DFT results

rutile TiO2 with 2 In for Ti and 1 Mo for Ti in 16 formula units, lowest arrangement found, stress-free, space group P1 by PBEsol (remark: not checked against measurements; the rutile cell can't hold a distortion that may lower it) -> lowest optical phonon frequency at q = 0 (48-atom cell, no non-analytic correction) 64 cm-1, highest optic-mode wavenumber at the Brillouin-zone centre (cell of 48 atoms, LO–TO splitting omitted) 839 cm-1
amorphous ternary oxide containing indium and zinc in a mole ratio of 5 to 1, O atom (bonded to 3 In and 1 Zn at 2.07 to 2.27 Å), melt-quench model no. 3, without defects by LAK on r²SCAN geometries (remark: such values missed their lab check; a learned potential made the glass) -> C_Q (e²qQ/h) of ¹⁷O 2.35 MHz
wurtzite GaN in P63mc, As on N's site next to Ca on Ga's site, in its lowest form at each charge by HSE06 (remark: not checked against measurements) -> defect level E(+2/+1) − E_v, hydrostatic strain with ΔV/V₀ = -1.5% 0.564 eV, defect level E(+2/+1) − E_v, hydrostatic strain with ΔV/V₀ = +1.5% 0.523 eV, Fermi level above E_V at which the stable charge state changes between +2 and +1, with -2% biaxial strain in the (001) plane 0.625 eV, (+2/+1) charge transition level above the VBM at -1% strain under uniaxial stress along [100], most favorable defect orientation 0.495 eV, (+2/+1) charge transition level above the VBM at +1% strain under uniaxial stress along [100], most favorable defect orientation 0.484 eV
beta-Ga2O3, defect pair of S on the O site and N on the O site (S_O–N_O), defect charge 0, S = 1/2, O positions (3 × Ga, d_avg = 1.91 Å) and (3 × Ga, d_avg = 1.87 Å), ~C1 point symmetry by PBEsol on HSE06 geometries (remark: this charge is never the stable one) -> net unpaired spin on all gallium atoms combined 0.00 electrons, net unpaired spin on all nitrogen atoms combined 0.77 electrons, net unpaired spin on all oxygen atoms combined 0.20 electrons, net unpaired spin on all sulfur atoms combined 0.04 electrons